Relaxed structures from a DFT study of Al on Si's site next to vanadium (V, which isn't a vacancy) on Si's site in SiC (P63mc)

They can include metastable forms and reference structures, such as a clean host or a free molecule. Learned potentials proposed many of the starting structures, and made any amorphous part.

A periodic cell (AlC200Si198V, charge -2, net moment 2 μB), relaxed in r2SCAN:
400
Lattice="15.3893 0 0 -7.6947 13.3275 0 0 0 20.1545" pbc="T T T"
Si 3.077 0.001 0.003
Si 6.155 0.001 0.002
Si 9.234 0.001 0.003
Si -1.539 2.664 0.024
Si 1.541 2.667 0.002
Si 4.616 2.667 0.001
Si 7.694 2.667 0.001
Si 10.77 2.667 0.002
Si 0.003 5.332 0.001
Si 3.078 5.331 0.002
Si 6.155 5.331 0.001
Si 9.233 5.331 0.002
Si 12.308 5.332 0.001
Si -1.539 7.995 0.004
Si 1.54 7.995 0.001
Si 4.617 7.996 0.001
Si 7.694 7.996 0.001
Si 10.77 7.995 0.001
Si -3.079 10.662 0.002
Si 0 10.662 0.002
Si 3.079 10.66 0
Si 6.155 10.661 0.002
Si 9.232 10.66 0
Si 4.617 13.324 0.002
Si 7.694 13.324 0.002
C 3.079 0 1.886
C 6.155 0 1.888
C 9.231 0 1.886
C -1.54 2.665 1.919
C 1.547 2.669 1.877
C 4.619 2.667 1.886
C 7.692 2.667 1.886
C 10.763 2.669 1.877
C 0.008 5.336 1.876
C 3.079 5.331 1.888
C 6.155 5.331 1.888
C 9.232 5.331 1.888
C 12.302 5.336 1.876
C -1.539 7.996 1.889
C 1.54 7.997 1.885
C 4.617 7.995 1.888
C 7.694 7.995 1.888
C 10.77 7.997 1.885
C -3.078 10.661 1.888
C -0.001 10.661 1.888
C 3.077 10.656 1.882
C 6.155 10.659 1.887
C 9.234 10.656 1.882
C 4.614 13.316 1.876
C 7.696 13.316 1.876
Si 0.022 1.76 2.534
Si 3.078 1.779 2.525
Si 6.155 1.779 2.522
Si 9.232 1.779 2.525
Si 12.288 1.761 2.534
Si 1.535 4.44 2.522
Si 4.616 4.442 2.522
Si 7.695 4.442 2.522
Si 10.775 4.44 2.522
Si -1.54 4.468 2.529
Si -3.082 7.107 2.524
Si 0.003 7.107 2.524
Si 3.077 7.107 2.522
Si 6.155 7.108 2.521
Si 9.233 7.107 2.522
Si -4.619 9.772 2.521
Si -1.539 9.772 2.522
Si 1.54 9.772 2.521
Si 4.617 9.774 2.522
Si 7.694 9.774 2.522
Si -6.154 12.433 2.521
Si -3.079 12.439 2.521
Si 0 12.439 2.521
Si 3.075 12.433 2.521
Si 6.155 12.441 2.525
C 0.131 1.695 4.368
C 12.18 1.695 4.368
C 3.107 1.778 4.416
C 6.155 1.777 4.415
C 9.204 1.778 4.416
C 1.539 4.443 4.414
C 4.618 4.444 4.416
C 7.692 4.444 4.416
C 10.771 4.443 4.414
C -1.54 4.6 4.364
C -3.094 7.133 4.415
C 0.015 7.133 4.415
C 3.079 7.109 4.416
C 6.155 7.108 4.415
C 9.231 7.109 4.416
C -4.615 9.771 4.413
C -1.539 9.776 4.414
C 1.536 9.771 4.413
C 4.616 9.77 4.415
C 7.695 9.77 4.415
C -6.132 12.406 4.401
C -3.073 12.437 4.413
C -0.006 12.437 4.413
C 3.053 12.406 4.401
C 6.155 12.436 4.413
Si 6.155 0 5.038
V -1.54 2.675 4.985
Si 1.547 2.651 5.037
Si 4.623 2.664 5.041
Si 7.687 2.664 5.041
Si 10.763 2.651 5.037
Si -3.076 5.35 5.038
Si -0.003 5.35 5.038
Si 3.073 5.329 5.039
Si 6.155 5.332 5.039
Si 9.237 5.329 5.039
Si -4.621 8.004 5.04
Si -1.539 7.998 5.036
Si 1.542 8.004 5.04
Si 4.616 7.998 5.039
Si 7.694 7.998 5.039
Si -6.149 10.655 5.039
Si -3.078 10.662 5.036
Si -0.001 10.662 5.036
Si 3.07 10.655 5.039
Si 6.155 10.669 5.04
Si -7.667 13.312 5.042
Si -4.615 13.324 5.036
Si 1.536 13.324 5.036
Si 4.588 13.312 5.042
C 3.094 0.001 6.927
C 6.155 0.001 6.928
C 9.216 0.001 6.927
C 1.541 2.667 6.931
C 4.62 2.669 6.931
C 7.691 2.669 6.931
C 10.769 2.667 6.931
C 3.079 5.333 6.93
C 6.155 5.332 6.929
C 9.231 5.333 6.93
C -3.092 5.354 6.932
C 0.013 5.354 6.932
C -1.539 8.001 6.927
C 1.542 8 6.931
C 4.617 7.996 6.929
C 7.693 7.996 6.929
C 10.768 8 6.931
C 3.069 10.645 6.929
C 9.241 10.645 6.929
C -3.077 10.662 6.927
C -0.002 10.662 6.927
C 6.155 10.663 6.929
C -7.621 13.282 6.899
C 4.542 13.282 6.899
C -1.539 2.762 6.986
Si 1.533 0.878 7.544
Si 10.777 0.878 7.544
Si 4.605 11.562 7.547
Si 7.706 11.562 7.547
Si 4.618 0.889 7.554
Si 7.693 0.889 7.554
Al 13.85 0.897 7.552
Si -0.017 3.563 7.555
Si 3.071 3.55 7.556
Si 6.155 3.555 7.559
Si 9.24 3.55 7.556
Si 12.327 3.563 7.555
Si -1.539 6.218 7.553
Si 1.538 6.225 7.557
Si 4.615 6.22 7.557
Si 7.695 6.22 7.556
Si 10.773 6.225 7.557
Si -3.079 8.885 7.554
Si 0 8.885 7.554
Si 3.075 8.885 7.558
Si 6.155 8.893 7.555
Si 9.235 8.885 7.558
Si -4.618 11.552 7.552
Si -1.539 11.552 7.554
Si 1.539 11.552 7.552
C 1.537 0.889 9.455
C 4.617 0.89 9.455
C 7.694 0.89 9.455
C 10.773 0.889 9.455
C 13.85 0.885 9.548
C 0.01 3.564 9.469
C 3.08 3.556 9.456
C 6.155 3.556 9.457
C 9.23 3.556 9.456
C 12.301 3.564 9.469
C -1.539 6.221 9.456
C 1.541 6.224 9.458
C 4.617 6.221 9.455
C 7.693 6.221 9.455
C 10.769 6.224 9.458
C -3.079 8.886 9.454
C 0 8.886 9.454
C 3.078 8.886 9.457
C 6.155 8.886 9.455
C 9.232 8.886 9.457
C -4.617 11.552 9.453
C -1.539 11.552 9.453
C 1.538 11.552 9.453
C 4.615 11.552 9.455
C 7.696 11.552 9.455
Si 3.071 0.004 10.072
Si 6.155 0.002 10.074
Si 9.24 0.004 10.072
Si 12.324 0.009 10.083
Si 15.376 0.009 10.083
Si 1.535 2.666 10.073
Si 4.615 2.667 10.074
Si 7.696 2.667 10.074
Si 10.776 2.666 10.073
Si 13.85 2.657 10.072
Si 0.001 5.328 10.077
Si 3.077 5.331 10.074
Si 6.155 5.332 10.075
Si 9.234 5.331 10.074
Si 12.309 5.328 10.077
Si -4.619 7.998 10.075
Si -1.539 7.994 10.074
Si 1.54 7.998 10.075
Si 4.617 7.999 10.074
Si 7.693 7.999 10.074
Si -3.08 10.664 10.073
Si 0.001 10.664 10.073
Si 3.082 10.667 10.073
Si 6.155 10.67 10.068
Si 9.228 10.667 10.073
C 3.079 0 11.968
C 6.155 0 11.967
C 9.232 0 11.968
C -1.539 2.677 11.98
C 1.54 2.665 11.971
C 4.616 2.666 11.968
C 7.694 2.666 11.968
C 10.77 2.665 11.971
C -3.078 5.336 11.973
C -0.001 5.336 11.973
C 3.077 5.332 11.968
C 6.155 5.332 11.967
C 9.233 5.332 11.968
C -4.617 7.999 11.968
C -1.539 7.999 11.968
C 1.538 7.999 11.968
C 4.616 7.998 11.967
C 7.694 7.998 11.967
C -6.155 10.663 11.968
C -3.078 10.663 11.966
C -0.001 10.663 11.966
C 3.076 10.663 11.968
C 6.155 10.664 11.966
C -7.686 13.324 11.984
C 4.607 13.324 11.984
Si -0.003 1.778 12.597
Si 3.075 1.777 12.596
Si 6.155 1.778 12.594
Si 9.235 1.777 12.596
Si 12.314 1.778 12.597
Si -1.539 4.444 12.601
Si 1.536 4.442 12.595
Si 4.616 4.443 12.594
Si 7.695 4.443 12.594
Si 10.774 4.442 12.595
Si -3.078 7.109 12.597
Si -0.001 7.109 12.597
Si 3.077 7.109 12.594
Si 6.155 7.11 12.594
Si 9.233 7.109 12.594
Si -4.618 9.775 12.595
Si -1.539 9.775 12.594
Si 1.539 9.775 12.595
Si 4.617 9.777 12.593
Si 7.694 9.777 12.593
Si -6.155 12.44 12.601
Si -3.079 12.441 12.594
Si 0 12.441 12.594
Si 3.076 12.44 12.601
Si 6.155 12.443 12.597
C 0 1.778 14.497
C 3.078 1.777 14.494
C 6.155 1.777 14.492
C 9.233 1.777 14.494
C 12.311 1.778 14.497
C -1.539 4.447 14.499
C 1.538 4.443 14.494
C 4.616 4.443 14.492
C 7.694 4.443 14.492
C 10.772 4.443 14.494
C -3.078 7.11 14.495
C -0.001 7.11 14.495
C 3.077 7.109 14.492
C 6.155 7.109 14.492
C 9.233 7.109 14.492
C -4.617 9.774 14.493
C -1.539 9.775 14.492
C 1.538 9.774 14.493
C 4.616 9.774 14.492
C 7.695 9.774 14.492
C -6.153 12.438 14.499
C -3.078 12.439 14.493
C -0.001 12.439 14.493
C 3.074 12.438 14.499
C 6.155 12.439 14.497
Si 0 0.001 15.117
Si 3.078 0 15.117
Si 6.155 0 15.115
Si 9.232 0 15.117
Si 12.311 0.001 15.117
Si -1.54 2.667 15.117
Si 1.537 2.666 15.117
Si 4.616 2.665 15.114
Si 7.694 2.665 15.114
Si 10.773 2.666 15.117
Si -3.078 5.332 15.118
Si -0.001 5.332 15.118
Si 3.077 5.331 15.114
Si 6.155 5.331 15.114
Si 9.233 5.331 15.114
Si -4.617 7.998 15.115
Si -1.539 7.998 15.116
Si 1.538 7.998 15.115
Si 4.616 7.998 15.114
Si 7.694 7.998 15.114
Si -6.155 10.663 15.116
Si -3.078 10.663 15.115
Si -0.001 10.663 15.115
Si 3.076 10.663 15.116
Si 6.155 10.663 15.114
C -0.001 0 17.006
C 3.078 0 17.006
C 6.155 0 17.004
C 9.232 0 17.006
C 12.311 0 17.006
C -1.539 2.666 17.007
C 1.539 2.666 17.006
C 4.617 2.666 17.003
C 7.693 2.666 17.003
C 10.772 2.666 17.006
C -3.079 5.331 17.007
C 0 5.331 17.007
C 3.078 5.332 17.002
C 6.155 5.331 17.003
C 9.232 5.332 17.002
C -4.618 7.997 17.003
C -1.539 7.997 17.005
C 1.539 7.997 17.003
C 4.617 7.996 17.003
C 7.694 7.996 17.003
C -6.156 10.661 17.004
C -3.078 10.662 17.005
C -0.001 10.662 17.005
C 3.077 10.661 17.004
C 6.155 10.661 17.003
Si 1.538 0.889 17.638
Si 4.616 0.889 17.637
Si 7.694 0.889 17.637
Si 10.772 0.889 17.638
Si 13.85 0.89 17.641
Si -0.002 3.553 17.641
Si 3.078 3.555 17.635
Si 6.155 3.554 17.635
Si 9.232 3.555 17.635
Si 12.312 3.553 17.641
Si -1.539 6.22 17.638
Si 1.539 6.22 17.635
Si 4.616 6.22 17.635
Si 7.694 6.22 17.635
Si 10.771 6.22 17.635
Si -3.079 8.885 17.637
Si 0 8.885 17.637
Si 3.078 8.885 17.635
Si 6.155 8.885 17.636
Si 9.233 8.885 17.635
Si 4.617 11.55 17.635
Si 7.694 11.55 17.635
Si -4.618 11.551 17.637
Si -1.539 11.551 17.637
Si 1.539 11.551 17.637
C 1.539 0.888 19.529
C 4.617 0.889 19.53
C 7.693 0.889 19.53
C 10.771 0.888 19.529
C 13.85 0.889 19.534
C -0.002 3.553 19.534
C 3.08 3.555 19.526
C 6.155 3.555 19.529
C 9.231 3.555 19.526
C 12.312 3.553 19.534
C -1.539 6.22 19.529
C 1.541 6.22 19.526
C 4.617 6.219 19.529
C 7.693 6.219 19.529
C 10.769 6.22 19.526
C -3.079 8.885 19.531
C 0 8.885 19.531
C 3.078 8.883 19.528
C 6.155 8.883 19.529
C 9.232 8.883 19.528
C 4.616 11.547 19.526
C 7.694 11.547 19.526
C -4.617 11.55 19.53
C -1.539 11.551 19.531
C 1.538 11.55 19.53
